First-principles data

otherwise hydrogen-terminated Si(001) 2x1 surface, reaction SiH2Cl2(g) → SiH2Cl* + Cl* (dissociative adsorption) at neighbouring atoms of two dimers in one row (bare Ge and bare Ge), surface cell area 2.36 nm² / r²SCAN+rVV10 / d(Si–Ge) at the TS (bond formed): 2.60 angstrom / d(Cl–Ge) at the TS (bond formed): 2.44 angstrom / d(Si–Cl) at the TS (bond cleaved): 2.30 angstrom / lower-bound estimate of the transition structure's imaginary frequency: 102 1/cm
clean Ge(001)-2×1 at an in-plane strain of −1.5%, reaction Si2H6(g) → SiH3* + SiH3* (dissociative adsorption; the two halves go to the two atoms of one dimer) at whichever two nearby dimer atoms give the lowest path (bare Ge and bare Ge), surface cell area 2.48 nm² / r²SCAN+rVV10 / distance between Si and Ge at the transition state, the shorter of two bonds the reaction forms: 2.54 angstrom / TS bond distance Si-Ge, longer of the two bonds formed in the reaction: 2.56 angstrom / TS bond length of the Si–Si bond that is cleaved: 2.59 angstrom / lower-bound estimate of the transition structure's imaginary frequency: 224 1/cm